Calculated properties

LAK on r²SCAN geometries run on low-density non-crystalline InGaZnO4 (mass density 5.24 g/cm³), O atom (bonded to 2 In and 1 Zn; 3.29 Å from the defect) at interstitial H (charge -1; as a hydroxyl; nearest metals Zn at 2.5 Å, In at 2.5 Å, In at 2.6 Å, Zn at 2.6 Å and In at 3.6 Å) (remark: such values missed their lab check; a learned potential made the glass; metals trap two of the electrons, and in HSE06 such forms are almost never as stable as charge +1; includes a lasting rearrangement of the glass) finished: C_Q(¹⁷O) = 4.79 MHz